Relaxed structures from a DFT study of Hf at the coincidence interface of Mo(110) with β-Si3N4(0001)

They can include metastable forms and reference structures, such as a clean host or a free molecule. Learned potentials proposed many of the starting structures, and made any amorphous part.

A slab (HfMo90N64Si48), relaxed in r2SCAN with the first 43 atoms held:
203
Lattice="0 7.7175 0 -13.6428 0 0 0 0 36.51" pbc="T T F"
N -2.222 1.028 15.489
N -11.529 1.501 15.456
N -6.637 1.457 15.515
Si -1.19 2.458 15.539
N -9.056 4.964 15.523
N -4.761 5.199 15.489
N -13.46 5.405 15.544
Si -8.401 1.648 15.637
Si -4.013 3.615 15.604
N -2.261 3.849 15.639
Si -1.586 5.47 15.646
Si -10.848 7.625 15.613
Si -7.99 6.339 15.655
N -9.079 0.025 15.752
Si -12.052 2.371 16.849
Si -2.784 0.249 16.934
Si -5.623 1.343 16.92
N -0.108 2.521 16.851
Si -5.175 6.053 16.932
N -4.514 7.683 16.855
N -8.998 2.539 17.006
N -4.45 2.666 16.996
N -11.335 4.028 17.02
Si -9.538 4.213 17.011
Si -12.49 5.491 16.966
N -6.906 6.341 17.044
N -11.491 6.929 17.059
N -2.11 6.243 17.164
Mo -10.009 7.399 18.808
Mo -0.08 2.378 18.908
Mo -10.734 2.497 18.911
Mo -8.019 2.453 18.875
Mo -2.741 2.455 18.899
Mo -0.84 5.131 18.929
Mo -3.559 5.167 18.913
Mo -12.633 7.645 18.93
Mo -7.268 7.608 18.887
Mo -5.392 2.706 18.978
Mo -6.336 5.132 18.998
Mo -1.684 7.586 19.049
Mo -4.545 7.692 19.109
Mo -11.815 4.852 19.179
Mo -9.018 5.067 19.243
Hf -6.633 4.038 6.176
Si -4.074 3.677 6.738
N -2.39 4.292 6.663
N -2.121 7.636 6.652
N -9.086 7.681 6.743
Si -7.937 6.213 6.808
N -11.524 1.424 6.879
N -6.769 1.928 6.96
N -8.65 4.625 6.998
N -5.183 5.046 7.058
Si -1.718 6.06 7.059
Si -10.76 0.046 7.174
Si -8.328 1.425 7.245
N -0.087 5.212 7.156
Si -0.944 3.745 7.295
N -4.659 0.038 8.171
Si -2.861 0.065 8.202
Si -12.08 2.276 8.217
N -11.379 3.913 8.201
Si -5.601 1.512 8.258
N -0.229 2.562 8.278
N -4.399 2.776 8.31
Si -9.594 4.032 8.302
Si -5.386 6.169 8.341
Si -12.458 5.295 8.364
N -7.116 6.49 8.398
N -11.347 6.674 8.355
N -9.047 2.355 8.46
N -2.33 6.199 8.665
N -2.284 0.978 9.676
N -11.691 1.424 9.742
Si -1.256 2.367 9.736
Si -4.032 3.682 9.736
N -2.24 3.811 9.742
N -9.147 0.02 9.822
N -6.612 1.525 9.761
N -9.115 4.879 9.78
N -4.877 5.25 9.775
N -13.415 5.356 9.848
Si -8.087 6.32 9.81
Si -10.903 7.569 9.845
Si -8.382 1.614 9.893
Si -1.566 5.43 9.918
N -4.575 0.002 11.171
Si -2.806 0.172 11.16
Si -5.598 1.442 11.193
Si -12.138 2.279 11.185
N -0.255 2.399 11.181
N -4.526 2.84 11.207
N -11.4 3.884 11.216
Si -9.639 4.078 11.239
Si -5.315 6.11 11.212
N -8.877 2.485 11.292
Si -12.437 5.308 11.273
N -7.085 6.31 11.254
N -2.054 6.301 11.331
N -11.378 6.721 11.277
N -2.29 1.019 12.617
N -11.611 1.448 12.629
N -6.596 1.472 12.649
Si -1.24 2.434 12.634
N -9.09 0.037 12.742
Si -8.358 1.641 12.728
Si -4.036 3.668 12.665
N -2.273 3.858 12.684
N -9.116 4.92 12.676
N -13.426 5.337 12.713
N -4.82 5.252 12.651
Si -8.048 6.328 12.715
Si -10.847 7.578 12.712
Si -1.558 5.465 12.752
Si -12.106 2.322 14.047
N -4.564 0 14.103
Si -2.803 0.192 14.07
Si -5.605 1.427 14.086
N -0.227 2.445 14.058
N -4.522 2.811 14.113
N -11.381 3.93 14.142
Si -9.608 4.092 14.129
Si -12.424 5.35 14.133
Si -5.285 6.102 14.093
N -8.86 2.49 14.158
N -7.045 6.315 14.151
N -2.077 6.306 14.181
N -11.36 6.757 14.165
Mo -11.742 1.158 21.086
Mo -9.005 1.202 21.11
Mo -1.759 3.776 21.105
Mo -13.569 6.318 21.148
Mo -6.294 1.241 21.184
Mo -3.563 1.245 21.162
Mo -0.848 1.194 21.208
Mo -12.669 3.71 21.193
Mo -7.19 3.77 21.232
Mo -4.475 3.814 21.184
Mo -10.841 6.347 21.19
Mo -2.662 6.339 21.179
Mo -8.094 6.414 21.231
Mo -5.404 6.361 21.187
Mo -9.903 3.726 21.252
Mo -13.574 2.465 23.394
Mo -10.84 2.469 23.404
Mo -8.107 2.48 23.422
Mo -5.373 2.493 23.407
Mo -2.656 2.499 23.402
Mo -11.759 5.055 23.41
Mo -9.029 5.064 23.431
Mo -6.299 5.059 23.419
Mo -3.565 5.067 23.401
Mo -0.836 5.051 23.394
Mo -12.655 7.619 23.406
Mo -9.944 7.637 23.399
Mo -7.206 7.643 23.4
Mo -4.473 7.64 23.413
Mo -1.748 7.632 23.392
Mo -11.754 1.197 25.629
Mo -9.023 1.201 25.642
Mo -6.294 1.206 25.641
Mo -3.562 1.204 25.629
Mo -0.836 1.201 25.624
Mo -12.661 3.77 25.632
Mo -9.935 3.771 25.634
Mo -7.202 3.775 25.643
Mo -4.473 3.778 25.641
Mo -1.745 3.773 25.627
Mo -13.574 6.345 25.63
Mo -10.843 6.347 25.643
Mo -2.653 6.347 25.633
Mo -8.116 6.351 25.645
Mo -5.383 6.355 25.639
Mo -13.572 2.486 27.871
Mo -10.845 2.489 27.879
Mo -8.117 2.488 27.879
Mo -5.382 2.487 27.878
Mo -2.654 2.486 27.873
Mo -11.755 5.059 27.874
Mo -9.024 5.063 27.882
Mo -6.294 5.06 27.88
Mo -3.565 5.059 27.875
Mo -0.837 5.059 27.875
Mo -12.664 7.633 27.875
Mo -9.938 7.632 27.878
Mo -7.205 7.635 27.881
Mo -4.476 7.631 27.877
Mo -1.748 7.632 27.874
Mo -11.757 1.202 30.003
Mo -9.027 1.204 30.006
Mo -6.294 1.2 30.003
Mo -3.563 1.203 30.005
Mo -0.838 1.203 30.003
Mo -12.661 3.775 30.005
Mo -9.938 3.773 30.005
Mo -7.203 3.775 30.004
Mo -4.471 3.775 30.003
Mo -1.743 3.775 29.999
Mo -13.573 6.346 30.002
Mo -10.845 6.349 30.007
Mo -8.118 6.345 30.005
Mo -5.384 6.347 30.004
Mo -2.656 6.348 30.001

A slab (HfMo89N64Si48), relaxed in r2SCAN with the first 43 atoms held:
202
Lattice="0 7.7175 0 -13.6428 0 0 0 0 36.51" pbc="T T F"
N -2.222 1.028 15.489
N -11.529 1.501 15.456
N -6.637 1.457 15.515
Si -1.19 2.458 15.539
N -9.056 4.964 15.523
N -4.761 5.199 15.489
N -13.46 5.405 15.544
Si -8.401 1.648 15.637
Si -4.013 3.615 15.604
N -2.261 3.849 15.639
Si -1.586 5.47 15.646
Si -10.848 7.625 15.613
Si -7.99 6.339 15.655
N -9.079 0.025 15.752
Si -12.052 2.371 16.849
Si -2.784 0.249 16.934
Si -5.623 1.343 16.92
N -0.108 2.521 16.851
Si -5.175 6.053 16.932
N -4.514 7.683 16.855
N -8.998 2.539 17.006
N -4.45 2.666 16.996
N -11.335 4.028 17.02
Si -9.538 4.213 17.011
Si -12.49 5.491 16.966
N -6.906 6.341 17.044
N -11.491 6.929 17.059
N -2.11 6.243 17.164
Mo -10.009 7.399 18.808
Mo -0.08 2.378 18.908
Mo -10.734 2.497 18.911
Mo -8.019 2.453 18.875
Mo -2.741 2.455 18.899
Mo -0.84 5.131 18.929
Mo -3.559 5.167 18.913
Mo -12.633 7.645 18.93
Mo -7.268 7.608 18.887
Mo -5.392 2.706 18.978
Mo -6.336 5.132 18.998
Mo -1.684 7.586 19.049
Mo -4.545 7.692 19.109
Mo -11.815 4.852 19.179
Mo -9.018 5.067 19.243
N -2.363 4.244 6.618
N -9.1 0.047 6.714
N -2.053 7.692 6.693
N -11.546 1.46 6.888
N -6.644 1.484 6.897
N -9.165 4.961 6.914
N -4.968 5.294 6.872
Si -10.79 0.073 7.143
Si -8.222 1.504 7.145
Si -3.993 4.043 7.105
N -0.079 5.206 7.148
Si -1.655 6.111 7.053
Si -8.285 6.279 7.157
Si -0.918 3.731 7.287
Si -2.848 0.059 8.228
Si -5.604 1.477 8.221
Si -12.089 2.288 8.24
Si -5.342 6.154 8.25
N -4.615 0.047 8.261
N -0.239 2.562 8.293
N -4.426 2.841 8.274
N -11.419 3.915 8.265
Si -9.65 4.097 8.269
N -8.939 2.464 8.366
Si -12.457 5.313 8.375
N -7.115 6.391 8.386
N -11.382 6.717 8.351
N -2.303 6.178 8.647
N -2.278 0.976 9.691
Si -1.26 2.368 9.748
N -9.127 0.044 9.77
N -11.673 1.442 9.753
N -6.591 1.53 9.758
Si -8.352 1.66 9.826
Si -4.051 3.688 9.78
N -2.256 3.807 9.756
N -9.134 4.897 9.792
N -4.886 5.248 9.761
Si -8.088 6.316 9.846
Si -10.896 7.586 9.835
N -13.421 5.365 9.854
Si -1.564 5.425 9.924
N -4.573 0 11.193
Si -2.81 0.173 11.171
Si -5.605 1.431 11.191
Si -12.132 2.291 11.193
N -0.253 2.405 11.186
N -4.527 2.829 11.217
N -11.401 3.894 11.235
Si -9.639 4.079 11.237
Si -5.306 6.112 11.2
N -8.872 2.488 11.259
Si -12.433 5.318 11.274
N -7.078 6.315 11.26
N -2.062 6.298 11.331
N -11.371 6.732 11.268
N -2.287 1.02 12.623
N -11.608 1.452 12.632
N -6.599 1.47 12.647
Si -1.238 2.435 12.638
N -4.821 5.249 12.646
N -9.09 0.037 12.728
Si -8.36 1.644 12.705
Si -4.035 3.667 12.673
N -2.272 3.859 12.688
N -9.11 4.918 12.677
N -13.426 5.346 12.713
Si -8.049 6.328 12.72
Si -10.847 7.582 12.708
Si -1.558 5.467 12.753
N -4.565 -0.001 14.107
Si -2.805 0.192 14.073
Si -5.609 1.425 14.085
Si -12.104 2.325 14.05
N -0.225 2.447 14.06
N -8.861 2.486 14.148
N -4.523 2.809 14.115
N -11.38 3.932 14.147
Si -9.605 4.089 14.128
Si -12.422 5.353 14.133
Si -5.284 6.101 14.09
N -7.044 6.316 14.152
N -2.079 6.306 14.181
N -11.358 6.759 14.162
Mo -11.744 1.155 21.083
Mo -9.004 1.2 21.111
Mo -1.762 3.774 21.106
Mo -13.573 6.316 21.148
Mo -6.295 1.239 21.182
Mo -3.566 1.244 21.164
Mo -0.849 1.192 21.204
Mo -12.671 3.708 21.191
Mo -9.904 3.724 21.248
Mo -7.19 3.768 21.234
Mo -4.478 3.813 21.183
Mo -10.84 6.346 21.191
Mo -2.665 6.338 21.178
Mo -8.094 6.411 21.231
Mo -5.405 6.359 21.188
Mo -13.578 2.462 23.391
Mo -10.841 2.465 23.4
Mo -8.11 2.474 23.417
Mo -5.376 2.489 23.417
Mo -2.659 2.498 23.398
Mo -0.839 5.049 23.389
Mo -11.762 5.05 23.405
Mo -9.027 5.06 23.432
Mo -6.3 5.057 23.425
Mo -3.57 5.064 23.404
Mo -12.658 7.617 23.401
Mo -9.947 7.632 23.395
Mo -7.206 7.638 23.404
Mo -4.477 7.636 23.419
Mo -1.755 7.63 23.393
Mo -11.76 1.193 25.62
Mo -9.019 1.199 25.644
Mo -6.3 1.204 25.645
Mo -3.57 1.193 25.639
Mo -0.842 1.195 25.617
Mo -12.664 3.764 25.622
Mo -9.937 3.767 25.627
Mo -4.474 3.771 25.645
Mo -1.756 3.764 25.629
Mo -13.58 6.338 25.62
Mo -10.846 6.343 25.633
Mo -8.119 6.349 25.646
Mo -5.387 6.349 25.644
Mo -2.658 6.338 25.633
Mo -7.202 3.776 25.652
Mo -13.578 2.485 27.86
Mo -10.849 2.479 27.868
Mo -8.133 2.479 27.867
Mo -5.387 2.481 27.875
Mo -2.647 2.485 27.861
Mo -6.305 5.044 27.877
Mo -0.837 5.05 27.854
Mo -11.762 5.054 27.859
Mo -9.036 5.055 27.874
Mo -3.584 5.066 27.902
Mo -12.666 7.626 27.86
Mo -9.946 7.631 27.858
Mo -7.196 7.617 27.909
Mo -4.475 7.635 27.874
Mo -1.746 7.629 27.866
Mo -11.762 1.183 29.989
Mo -9.047 1.201 30.015
Mo -3.569 1.191 29.997
Mo -0.833 1.216 29.994
Mo -6.349 1.265 30.012
Mo -9.953 3.746 29.995
Mo -4.427 3.698 30.011
Mo -12.667 3.78 29.991
Mo -7.207 3.772 29.996
Mo -1.733 3.765 30.008
Mo -13.576 6.344 29.993
Mo -10.854 6.337 29.999
Mo -8.219 6.344 30.012
Mo -2.566 6.336 30.008
Hf -5.389 6.341 30.29

A slab (HfMo90N64Si48), relaxed in r2SCAN with the first 43 atoms held:
203
Lattice="0 7.7175 0 -13.6428 0 0 0 0 36.51" pbc="T T F"
N -2.222 1.028 15.489
N -11.529 1.501 15.456
N -6.637 1.457 15.515
Si -1.19 2.458 15.539
N -9.056 4.964 15.523
N -4.761 5.199 15.489
N -13.46 5.405 15.544
Si -8.401 1.648 15.637
Si -4.013 3.615 15.604
N -2.261 3.849 15.639
Si -1.586 5.47 15.646
Si -10.848 7.625 15.613
Si -7.99 6.339 15.655
N -9.079 0.025 15.752
Si -12.052 2.371 16.849
Si -2.784 0.249 16.934
Si -5.623 1.343 16.92
N -0.108 2.521 16.851
Si -5.175 6.053 16.932
N -4.514 7.683 16.855
N -8.998 2.539 17.006
N -4.45 2.666 16.996
N -11.335 4.028 17.02
Si -9.538 4.213 17.011
Si -12.49 5.491 16.966
N -6.906 6.341 17.044
N -11.491 6.929 17.059
N -2.11 6.243 17.164
Mo -10.009 7.399 18.808
Mo -0.08 2.378 18.908
Mo -10.734 2.497 18.911
Mo -8.019 2.453 18.875
Mo -2.741 2.455 18.899
Mo -0.84 5.131 18.929
Mo -3.559 5.167 18.913
Mo -12.633 7.645 18.93
Mo -7.268 7.608 18.887
Mo -5.392 2.706 18.978
Mo -6.336 5.132 18.998
Mo -1.684 7.586 19.049
Mo -4.545 7.692 19.109
Mo -11.815 4.852 19.179
Mo -9.018 5.067 19.243
Hf -0.041 1.058 6.487
N -2.342 4.315 6.594
N -9.222 0.073 6.692
Si -0.74 3.576 6.716
Si -11.131 7.539 6.725
N -4.937 5.33 6.846
N -1.77 7.648 6.823
N -6.718 1.481 6.916
N -9.168 4.969 6.925
N -11.73 1.434 7.023
Si -3.967 4.077 7.092
N -0.061 5.15 7.128
Si -1.634 5.907 7.143
Si -8.383 6.354 7.148
Si -8.311 1.459 7.154
N -4.591 0.062 8.201
Si -5.635 1.493 8.196
N -0.245 2.413 8.235
N -4.424 2.853 8.239
Si -5.38 6.159 8.22
Si -2.847 0.046 8.323
N -11.408 3.949 8.314
Si -9.632 4.12 8.282
N -11.48 6.744 8.349
Si -12.012 2.352 8.392
N -8.993 2.462 8.372
Si -12.478 5.32 8.374
N -7.139 6.412 8.354
N -2.329 6.165 8.668
N -2.271 0.974 9.708
N -6.593 1.532 9.747
Si -1.258 2.389 9.73
N -4.904 5.255 9.738
N -9.125 0.036 9.763
N -11.619 1.456 9.814
Si -8.373 1.655 9.817
Si -4.066 3.688 9.767
N -2.284 3.793 9.784
N -9.121 4.903 9.803
Si -8.085 6.325 9.834
Si -10.898 7.564 9.774
N -13.452 5.32 9.858
Si -1.578 5.384 9.946
N -4.574 0.001 11.176
Si -2.815 0.168 11.196
Si -5.615 1.435 11.184
Si -12.123 2.294 11.231
N -0.251 2.408 11.178
N -4.54 2.832 11.208
Si -9.635 4.082 11.241
Si -5.315 6.111 11.191
N -8.871 2.488 11.259
N -11.401 3.899 11.251
Si -12.437 5.324 11.269
N -7.076 6.321 11.255
N -2.069 6.293 11.334
N -11.38 6.737 11.251
N -2.287 1.022 12.629
N -6.601 1.467 12.644
Si -1.236 2.441 12.635
N -4.822 5.251 12.638
N -9.093 0.036 12.725
N -11.61 1.449 12.653
Si -8.364 1.642 12.703
Si -4.038 3.668 12.668
N -2.275 3.859 12.693
N -9.107 4.918 12.681
N -13.428 5.349 12.714
Si -8.05 6.331 12.716
Si -10.851 7.575 12.694
Si -1.558 5.466 12.76
Si -2.807 0.192 14.078
Si -5.612 1.426 14.082
Si -12.105 2.327 14.06
N -0.227 2.449 14.06
N -8.86 2.485 14.148
N -4.525 2.81 14.111
Si -9.605 4.089 14.129
Si -12.42 5.355 14.133
Si -5.286 6.1 14.087
N -4.566 7.717 14.102
N -11.381 3.933 14.152
N -7.044 6.317 14.15
N -2.081 6.307 14.184
N -11.356 6.759 14.16
Mo -11.741 1.156 21.085
Mo -9.004 1.201 21.11
Mo -1.758 3.775 21.105
Mo -13.568 6.317 21.148
Mo -6.294 1.24 21.183
Mo -3.562 1.244 21.162
Mo -0.847 1.192 21.208
Mo -12.668 3.709 21.193
Mo -7.189 3.769 21.232
Mo -4.474 3.812 21.184
Mo -10.84 6.346 21.191
Mo -2.661 6.338 21.179
Mo -8.093 6.413 21.231
Mo -5.403 6.36 21.187
Mo -9.902 3.724 21.252
Mo -13.572 2.463 23.394
Mo -10.839 2.467 23.404
Mo -8.105 2.478 23.422
Mo -5.372 2.491 23.407
Mo -2.655 2.497 23.402
Mo -0.834 5.049 23.394
Mo -11.758 5.053 23.41
Mo -9.028 5.062 23.431
Mo -6.298 5.057 23.419
Mo -3.564 5.065 23.401
Mo -12.654 7.617 23.407
Mo -9.942 7.635 23.399
Mo -7.204 7.641 23.4
Mo -4.472 7.638 23.413
Mo -1.747 7.63 23.392
Mo -11.753 1.193 25.629
Mo -9.022 1.198 25.642
Mo -6.292 1.203 25.641
Mo -3.561 1.201 25.629
Mo -0.835 1.198 25.624
Mo -12.66 3.767 25.632
Mo -9.933 3.767 25.634
Mo -7.201 3.772 25.643
Mo -4.472 3.775 25.641
Mo -1.743 3.769 25.627
Mo -13.572 6.341 25.63
Mo -10.842 6.344 25.643
Mo -8.114 6.348 25.645
Mo -2.652 6.343 25.633
Mo -5.382 6.352 25.639
Mo -13.57 2.482 27.871
Mo -10.843 2.486 27.879
Mo -8.115 2.485 27.879
Mo -5.38 2.483 27.878
Mo -2.652 2.482 27.873
Mo -11.753 5.055 27.874
Mo -9.022 5.06 27.882
Mo -6.292 5.056 27.88
Mo -3.563 5.056 27.875
Mo -0.835 5.056 27.875
Mo -12.662 7.63 27.875
Mo -9.936 7.629 27.878
Mo -7.203 7.631 27.881
Mo -4.474 7.627 27.877
Mo -1.747 7.628 27.874
Mo -11.755 1.198 30.003
Mo -9.024 1.2 30.006
Mo -6.292 1.196 30.003
Mo -3.561 1.199 30.005
Mo -0.836 1.199 30.003
Mo -12.659 3.771 30.005
Mo -9.936 3.769 30.005
Mo -7.201 3.771 30.004
Mo -4.469 3.771 30.003
Mo -1.741 3.771 29.999
Mo -13.571 6.342 30.002
Mo -10.843 6.345 30.007
Mo -8.116 6.341 30.005
Mo -5.382 6.343 30.004
Mo -2.654 6.345 30.001
